Q: What does RPBE ΔSCF on r2SCAN+rVV10 geometries give for a surface W atom (bonded to 10 W, and to O of the adsorbate; 0.1 Å above the adsorbate-free surface's top heavy atom) beside intact adsorbed iPrOH on clean W(110) (coverage = 0.88/nm2) (remark: its lab check passed, but had no case like this)?
A: The W 4f7/2 BE (vs. E_F, one-point calibration to experiment) is 31.45 eV and the ΔE_B(W 4f7/2) relative to the substrate line is 0.06 eV.

Q: What does LAK ΔSCF on r2SCAN geometries give for a W atom (bonded to 2 O at 2.04 to 2.21 Å, 1 N at 2.14 Å and 6 W at 2.69 to 3.25 Å; bonded to the added N; in the electrode's outer plane) at N on O's site (1.7 Å into the monoclinic HfO2(010) from the electrode's outer plane) in a stack of W(110)/m-HfO2(010)/W(110) stack with 5.6 extra O atoms per nm² (remark: atoms' shifts narrowly missed their lab check; one small model of the interface)?
A: The W 4f7/2 BE (vs. E_F, calibrated to one measured line) is 31.77 eV and the ΔBE of W 4f (reference: mean line inside the electrode, defect absent) is 0.61 eV.